Calculated properties

According to rev-vdW-DF2, substitutional Si on the Sn site in a freestanding puckered SnS monolayer has a favoured charge state q for EF in the middle of the gap of 0.00 e.